Compound; Symmetry; Case; Method; Remark; Result
W2P; I4/mcm, no. 140; on the lattice of W2B; HSE12s; -; density of states within about 0.2 eV of the Fermi level 0.402 states/eV per atom
BeMgCd2Te3Se; Cm, no. 8; -; PBEsol+D3; -; calculated band gap 1.19 eV
Sc4InN5; Immm; -; DFT-PBEsol; without LO-TO splitting; top optical phonon 620 cm⁻¹
HgAlAsSe; R3m; -; SevenNet-0+D3(BJ) (machine-learned potential); -; energy of formation -0.32 eV per atom